Simulation summary

At the r²SCAN on r²SCAN+rVV10 geometries level, a Zr atom (in C9H17N2Zr; bonded to 2 N and 5 C, and to 2 N of the surface) of the adsorbed product of the step N-H* + ZrCp(NMe2)3 → N-Zr(C5H5)(NMe2)2* + HNMe2 on (10-10)-oriented AlN whose outermost Al atoms each carry one NH2 and whose outermost N atoms each carry one H (coverage 1.08 per nm²) (remark: the product may have lower forms) shows a Bader charge on Zr in the ground state of 2.33 e, a final-state partial charge on Zr from Bader analysis, including the charge of the core hole of 2.21 e and a change in adsorbate Bader electron population from the ground state to the core-hole state (overestimates electron transfer) of 0.34.

At the HSE06 level, N substituting for O, with H added, near the a-Al2O3/a-In3GaZn2O8 interface (6.9 Å into the amorphous In3GaZn2O8 from interface 1) (remark: one site in one model; its depth differs with its charge) shows a total spin moment in charge state +6 of 0.00 μB.

At the r²SCAN+rVV10 level, the etch step CH3F(g) → CH3 (on 1 Mo) + F (on 1 Mo) (CH3F breaking its C-F bond) on clean β-Mo2N(001) (1.44 nm² cell) (remark: its electronic state is in doubt; r2SCAN+rVV10's magnetism here may be an artefact; the surface is metastable, as it has a lower form) shows a Bader charge of the reacting Mo atom in the activated complex of 1.18 e, a Bader charge of the reacting C atom in the activated complex of 0.11 e and a Bader charge of the reacting F atom in the activated complex of -0.65 e.

According to binary-encounter-Bethe (BEB) theory on G0W0 levels//ωB97X-D3(BJ), gaseous CH2FO (name: fluoromethoxy radical) (remark: not checked against measurements) has a Maxwellian-averaged ionization rate coefficient at an electron temperature of 2 eV of 2.5e-17 m³/s, a Maxwellian-averaged ionization rate coefficient at an electron temperature of 3 eV of 3.4e-16 m³/s, a Maxwellian-averaged ionization rate coefficient at an electron temperature of 5 eV of 3.3e-15 m³/s and a Maxwellian-averaged ionization rate coefficient at an electron temperature of 10 eV of 2.4e-14 m³/s.